a-Ge24Sb15Si16Te45 by r2SCAN+rVV10 (remark: a learned potential made the glass; this method failed its lab check; its conductivities tend to be low) -> Allen-Feldman thermal conductivity at 600 K 0.146 W/m·K